Simulation summary

VASP (PBEsol) predicts that potassium-doped SnO with a dopant concentration of 10^19.72 cm⁻³, annealed at 250 °C after growth at 700 °C, an anion share of 1 and a hydrogen partial pressure of 10^−2 bar (remark: hydrogen from H2 or its compound with the anion, whichever gives it the lower chemical potential) has a log10 of the free hole concentration p in cm⁻³ of 19.74, a log₁₀ of the concentration of compensating charges in cm⁻³ of 15.9 and a dopant supersaturation of 0.182 eV. PBEsol gives ScSBr (space group F-43m) a heat of formation of -1.81 eV per atom. PBE predicts that Hf2CuSb3 (space group P-4m2) has a net spin moment of 0.00 μB per atom. PBEsol with the dimer method predicts that −1%-strained GaAs with one Ga atom knocked off its site has an energy barrier to the displaced atom's return of 0.330 eV. Our DFT code (PBEsol) predicts that Si: the Si(001) surface with 1 C, 1 O and 2 H added, structure 3dff55 has an energy relative to the initial configuration of 0.84 eV. r²SCAN+rVV10 gives barium carbodiimide(101) surface (space group Pnnm) a surface energy σ of 0.44 J m⁻². r2SCAN predicts that sodium metathioborate (space group R-3c) has a theoretical band gap of 2.84 eV. r2SCAN gives LaAgSi (space group P-6m2) a heat of formation of -0.58 eV per atom. HSE06+D3 gives Tl3SbTeS2 (space group P212121) a theoretical band gap of 1.38 eV. r²SCAN+rVV10 gives CdZnS2 (space group I-42d) a net spin moment of 0.00 μB per atom. r2SCAN predicts that Bi4V2O11 (space group Cm) has a net spin moment of 0.00 μB per atom. PBE gives ScCu2Al(100) surface (space group Fm-3m) a surface energy σ of 1.65 J m⁻².